Simulation summary

Crystal  Symmetry  Case  experimental value  Theory  Result
wurtzite LiF  -  -  LiF (Fm-3m): cohesive energy = 4.42 eV per atom (six-coordinate structure); LiF (phase not stated): density = 2.64 g/cm³ (single crystal, 4 K)  r²SCAN  density 2.19 g/cm³; energy above competing phases 32 meV/atom; cohesive energy 4.37 eV/atom
MnCu₂Zn  P4/mmm, #123  -  -  r²SCAN  net magnetic moment 0.00 μB/atom
Li₃Ni₂SbO₆  C2/m, #12  double counting: following, kelvin: 600  -  PBEsol+DMFT at 600 K, paramagnetic  paramagnet's gap by DMFT 4.3 eV; paramagnet's largest lasting local moment along one axis by DMFT 1.9 μB; largest instantaneous local moment along one axis by DMFT 1.92 μB
LiCuF₄  P2₁/c, #14  -  -  HSE  computed least direct gap 3.49 eV
Nb₇N₁₂  P6̄, #174  -  -  r²SCAN  density 7.43 g/cm³; energy above competing phases 203 meV/atom; cohesive energy 6.25 eV/atom; states at Fermi level 0.22 per eV per atom
Hf₉Re₄Si  P6₃/mmc, #194  -  -  r²SCAN  volume 19.5 Å³/atom
Mn₃Os  P4/mmm, #123  -  -  r²SCAN  net magnetic moment 0.96 μB/atom
Ag₃Zn₂Cl₁₀  R3̄, #148  -  -  r²SCAN+rVV10  volume 28.8 Å³/atom
AgRuF6  R-3  -  -  r²SCAN+rVV10  density 4.84 g/cm³; cohesive energy 3.75 eV/atom
CaPtSn₂O₆  Cmmm, #65  -  -  HSE  energy above competing phases 0 meV/atom
TiW₃  P4/mmm, #123  -  -  r²SCAN  bulk modulus 250 GPa
O  Cmcm, #63  NM calculation  -  r²SCAN+D4  computed band gap 0.98 eV
Li₇Ca₂CuN₄  Imm2, #44  -  -  r²SCAN  volume 12.7 Å³/atom
LuMnSi  Pnma  -  -  r²SCAN with spin-orbit coupling, self-consistent  self-consistent anisotropy constant K in r2SCAN 0.86 MJ/m³; self-consistent anisotropy energy per magnetic atom in r2SCAN 0.286 meV
RbCrCl₃  P4/mbm, #127  -  -  GGA-PBEsol  width W of the frontier d bands 2.87 eV; strongest hopping in the frontier d bands 0.371 eV; spread of the frontier d orbitals' levels 1.04 eV
Tl₂CdSnTe₄  I4̄2m, #121  -  -  HSE  computed band gap 0.78 eV
alpha-Sr  -  -  -  r²SCAN  net magnetic moment 0.20 μB/atom
YNi3Fe4O12  Im-3  -  -  r²SCAN  formation energy -1.64 eV/atom
Hf(SeO3)2  P21/c  -  -  HSE  computed least direct gap 5.85 eV; computed band gap with spin-orbit coupling 5.84 eV; density 4.90 g/cm³; energy above competing phases -105 meV/atom
half-Heusler HfPtPb  F4̄3m, #216  -  -  r²SCAN with spin-orbit coupling  overall share of the conduction edge's spins on one axis in r2SCAN 33 %; valley splitting of the valence edge in r2SCAN 0.000 meV
La(OH)₃·H₂O  Pm, #6  -  -  r²SCAN+rVV10  computed least direct gap 5.09 eV
WRuP  Pnma, #62  -  -  GGA-PBE  density 12.79 g/cm³; energy above competing phases 21 meV/atom; cohesive energy 6.57 eV/atom; states at Fermi level 0.76 per eV per atom
RbSbF6  Fm-3m  -  -  GGA-PBE  net magnetic moment 0.00 μB/atom
ordered Cs₀.₇₅Rb₀.₂₅Br  R3̄m, #166  -  -  HSEsol  formation energy -1.91 eV/atom
Ir₃SbS₇  R3, #146  -  -  r²SCAN+rVV10  net magnetic moment 0.00 μB/atom
GdIr₂Sn  Fm3̄m, #225  -  -  GGA-PBE  volume 19.0 Å³/atom
Au2HfCl4F2  Fmmm  -  -  r²SCAN  density 5.42 g/cm³; energy above competing phases 47 meV/atom; cohesive energy 4.05 eV/atom
Cr3GeC  Pm-3m  -  -  r²SCAN  density 6.37 g/cm³; energy above competing phases 97 meV/atom; cohesive energy 4.33 eV/atom; states at Fermi level 0.50 per eV per atom
IrAu3Zn4  Im-3m  -  -  r²SCAN  density 14.45 g/cm³; energy above competing phases 29 meV/atom; cohesive energy 3.11 eV/atom; states at Fermi level 0.45 per eV per atom
TlPbO₂Cl  C2/m, #12  -  -  HSE  computed band gap 2.99 eV
ordered Cs₀.₅K₀.₅HgF₃  P4/mmm, #123  -  -  r²SCAN  shear modulus 13 GPa; Young's modulus 36 GPa
Sr₂CuPdO₄  P2₁/m, #11  -  -  r²SCAN  density 5.77 g/cm³; energy above competing phases 53 meV/atom; cohesive energy 4.73 eV/atom